Simulation summary

hybrid DFT (HSE06) predicts that tetragonal potassium wolframate (space group I4̄2m) has a computed bandgap energy of 5.9 eV.
DFT (r2SCAN) predicts that trigonal Zn₃Ga₃Si₂TaO₁₄ (space group P321) has a computed bandgap energy of 3.4 eV.
DFT-PBEsol predicts that rhombohedral Ir₄Ni (space group R3̄m) has a computed bandgap energy of 0.0 eV.
M08-HX gives monoclinic NaC₂N₂Br (space group C2/m) a computed bandgap energy of 8.7 eV.
HSE12s gives hexagonal BaNi₃Li₂ (space group P6/mmm) (cell parameters taken from BaNi₃Zn₂) a computed bandgap energy of 0.0 eV.
hybrid DFT (HSE06) predicts that rhombohedral Zn₄N₂BrI (space group R3̄m) has a computed bandgap energy of 0.0 eV.
hybrid DFT (HSE06) gives Nb2WAlC2 (space group P63mc) a computed bandgap energy of 0.0 eV.
HISS predicts that monoclinic RbK₂InCl₄ (space group P2/m) (under biaxial strain of +1.5% in the (001) plane, other dimensions fixed) has a computed bandgap energy of 4.6 eV.